compound & space group & case & method & remark & result \\
\hline
WP₂ (tungsten diphosphide) & C2/m & (201̄) face & r2SCAN & on (20−1), next to P & barrier to splitting gaseous H2 in r2SCAN 0.61 eV; transition-state energy for splitting H2 in r2SCAN 0.61 eV; energy of H2's fragments side by side in r2SCAN -0.32 eV \\
NaGdI₄ (sodium gadolinium iodide) & P2/c & - & HSE06 & - & computed least direct gap 4.09 eV \\
MgRuAl₂ intermetallic & Fm3̄m & (100) face & RPBE & - & adsorption energy of H by RPBE -0.22 eV \\
Cr₂GeC (chromium germanium carbide) & Cmcm & - & r2SCAN & - & net moment 0.0 μB/atom \\
Na3CuNb2Sb2O12 & R-3 & - & r2SCAN & - & volume 13 Å³/atom \\
ZnI₂ (zinc iodide) & P3m1 & - & r2SCAN+rVV10 & - & net moment 0.0 μB/atom \\
K₂PdAs₂ (potassium palladium arsenide) & Cmcm & - & r2SCAN & - & electronic permittivity by r2SCAN 6.40 \\
TaW₃Ir₄ intermetallic & Pmm2 & - & r2SCAN & - & density 20.61 g/cm³; energy above competing phases 88 meV/atom; cohesive energy 7.91 eV/atom; states at Fermi level 0.68 per eV per atom \\